DFT results

InGaZnO4 in the amorphous phase, Ga atom (bonded to 5 O; 3.93 Å from the defect) at an O vacancy (charge 0; the missing O was bonded to 2 In and 1 Ga; nearest metals In at 1.4 Å, Ga at 1.7 Å, In at 2.2 Å, Ga at 3.7 Å and Ga at 3.7 Å)
functional: r2SCAN
remark: such values missed their lab check; a learned potential made the glass
quadrupole coupling C_Q of ⁷¹Ga: 15.0 MHz
field-gradient asymmetry η: 0.07